Q: What does SOGGA give for tetragonal Ti7NbMo2Ni2 (I4mm)?
A: The cell volume per atom is 15 A^3/atom.

Q: What does DFT (PBEsol) give for tetragonal CsRbMgI4 (I4mm)?
A: The cell volume per atom is 44 A^3/atom.

Q: What does r2SCAN meta-GGA give for orthorhombic ordered Sc0.2In0.6Ga0.2N (Imm2)?
A: The cell volume per atom is 14 A^3/atom.

Task: estimate the DFT (PBEsol) result for rhombohedral SrRh2Zn (R-3m).
Answer: cell volume per atom 22 A^3/atom